Simulation summary

(101)-oriented α-cristobalite SiO2 with 4.9 × 10¹⁴ surface OCH3 groups/cm², C atom (in CH3; bonded to 3 H, and to C of the surface) of reacted GaMe3 (split into C2H6Ga (on O) and C2H6 (with CH3 from the slab, with no bond to the surface)), adsorbed at an areal density of 0.61/nm² | r²SCAN ΔSCF on r²SCAN+rVV10 geometries (remark: its lab check passed, but had no case like this; other products may be lower) | core-level C 1s binding energy (from the vacuum level of the adsorbate-free surface, calibrated to one measured line): 289.37 eV
hydroxylated monoclinic HfO2 (-111) facet with 2.3 terminal OH and 2.3 μ-OH groups per nm², F atom (bonded to Si) of intact adsorbed SiF2, adsorbed at an areal density of 0.76/nm² | HSE06 ΔSCF on r²SCAN+rVV10 geometries (remark: its lab check passed, but had no case like this) | core-level F 1s binding energy (from the vacuum level of the adsorbate-free surface, calibrated to one measured line): 691.05 eV